Q: What does Stillinger-Weber (force field) give for Cd6S3Se2Te (space group R3m) (remark: without LO-TO splitting)?
A: The highest-frequency Γ mode without LO–TO splitting is 364 cm-1.

Task: estimate the PET-OMAD-S (machine-learned potential) result for ZrNi4Ag (space group F-43m, No. 216) (-1.2% (001) biaxial strain).
Answer: energy difference ΔE with respect to the unstrained lattice 3.478 meV/atom and mean in-plane stress σ∥ (positive = tensile) -3.708 GPa

Q: What does r²SCAN+rVV10 give for ZrMo2Te6 (space group P-31m)?
A: The volume is 27.1 Å3/atom.

Task: estimate the DFT (r2SCAN) result for Pb3MgSe2Te2 (space group R3m, No. 160) (+1% (10-10) biaxial strain) (remark: without LO-TO splitting).
Answer: highest-frequency Γ mode without LO–TO splitting 211 cm-1

Task: estimate the DFT (PBEsol) result for RuCuAl2 (space group R3m).
Answer: second-order elastic constant C33 289.1 GPa, second-order elastic constant C44 61.32 GPa, orientationally averaged unscreened plasma frequency 5.442 eV, bare in-plane plasma frequency ωp,ab 4.997 eV, bare c-axis plasma frequency ωp,c 6.237 eV and directionally averaged resistivity–mean free path product 9.658 10⁻¹⁶ Ω m²

Q: What does DFT (PBEsol) give for HfZrO4 (space group Pc, No. 7) (+0.5% (001) biaxial strain)?
A: The volume is 11.2 Å3/atom.

Task: estimate the hybrid DFT (HSE06) result for Pb4SeTe3 (space group P4/mmm) (-1.5% biaxial strain in the (110) plane).
Answer: unit cell dimension a 4.523 angstrom, lattice parameter c 12.69 angstrom, ρ 8.256 g/cc, mean NN distance 3.130 angstrom, minimum first-shell distance around Pb 3.070 angstrom and d_max from Pb to its first coordination shell 3.275 angstrom

Q: What does DFT (r2SCAN) give for Hf3ZrO8 (space group C2/m, No. 12)?
A: The softest optical mode frequency at q = 0 (negative if unstable) is 84.67 cm-1, the Tr(κL)/3 at 300 K is 17.53 W m-1 K-1 and the direction-averaged lattice contribution to the thermal conductivity at 300 K with every element isotopically pure is 17.65 W m-1 K-1.